Within r²SCAN+rVV10, bis(ethylbenzene)molybdenum adsorbed on a full inhibitor layer of aniline (bound by aniline → C6H6N* + ½ H2; 2.7 per nm²), less one molecule per cell, on W (110), bare (supercell area of 1.48 nm²) (remark: not checked against measurements; a structure isn't fully relaxed; crowded by its periodic images) is found to have a molecular ΔE_ads (negative for binding) of -1.06 eV.
The reaction O-H* + Hf(OtBu)4 → O-Hf(OtBu)3* + tBuOH (Hf(OtBu)4 = tetrakis(tert-butoxo)hafnium) on TiN(111), with a full layer of O in the places of the next N, and H on one O in three (1.62 nm² cell) was studied in rev-vdW-DF2//r²SCAN+rVV10 (remark: not checked against measurements), where its overall reaction energy, separated reactants to separated products equals -1.35 eV.
Within r²SCAN+rVV10, tris(tert-butoxy)(hydroxy)silane adsorbed on a full inhibitor layer of butanethiol (bound by BuSH → C4H9S* + ½ H2; 5.7 per nm²), less one molecule per cell, on bare Ru(0001) (1.57 nm² cell) (remark: not checked against measurements) is found to have a molecular ΔE_ads (negative for binding) of -0.73 eV.
The reaction O-H* + Ru(tmm)(CO)3 → O-Ru(CO)3(tmm·H)* (Ru(tmm)(CO)3 = tricarbonyl(trimethylenemethane)ruthenium) at a full inhibitor layer of (dimethylamino)trimethylsilane (bound by SiMe3(NMe2) + H* → SiC3H9* + C2H7N; 2.5 per nm²), less one molecule per cell, on α-cristobalite SiO2(101) with 4.9 single silanols per nm² (1.63 nm² cell, gas at 10 Pa) was studied in transition-state theory on ωB97M-V//r²SCAN+rVV10 (remark: not checked against measurements; the product can fall back, so it assumes a further step that takes 1 s; with estimated vibrations), where its log10 of the net rate per site in s⁻¹ at 150 °C, ignoring competing reactions equals -9.3, its log10 of the net rate per site in s⁻¹ at 250 °C, ignoring competing reactions equals -7.9 and its log10 of the net rate per site in s⁻¹ at 350 °C, ignoring competing reactions equals -8.4.
The reaction O-[C3H9Si]* + HfCl4 → O-HfCl3* + [C3H9Si]Cl at a full inhibitor layer of (dimethylamino)trimethylsilane (bound by SiMe3(NMe2) + H* → SiC3H9* + C2H7N; 3.1 per nm²), less one molecule per cell, on hydroxylated monoclinic HfO2(-111), with 2.3 terminal OH and 2.3 bridging OH per nm² (1.31 nm² cell, gas at 10 Pa) was studied in transition-state theory on rev-vdW-DF2//r²SCAN+rVV10 (remark: not checked against measurements; the reference layer relaxed to a lower form; with estimated vibrations), where its log10 of the net rate per site in s⁻¹ at 150 °C, ignoring competing reactions equals -2.8, its log10 of the net rate per site in s⁻¹ at 250 °C, ignoring competing reactions equals 0.2 and its log10 of the net rate per site in s⁻¹ at 350 °C, ignoring competing reactions equals 2.2.
Within transition-state theory on rev-vdW-DF2//r²SCAN+rVV10, the reaction Ru(EtCp)2 → C14H17Ru* + H* (by C-H scission; Ru(EtCp)2 = bis(ethylcyclopentadienyl)ruthenium) at a full inhibitor layer of 1,2-ethanedithiol (bound by ethanedithiol → C2H5S2* + ½ H2; 6.1 per nm²), less one molecule per cell, on Cu (111), bare (A = 1.48 nm², P = 10 Pa) (remark: not checked against measurements; the inhibitors move aside, over an unknown barrier; the reference layer relaxed to a lower form; with estimated vibrations) is found to have an Arrhenius activation energy of the reaction from the adsorbed state at 250 °C of 1.69 eV, a log10 of the forward rate constant from the adsorbed state (s⁻¹) at 250 °C of -2.4, a log10 of the reverse rate constant in s⁻¹ at 250 °C of 11.3 and a log10 of the reactive sticking coefficient at 250 °C of -14.5.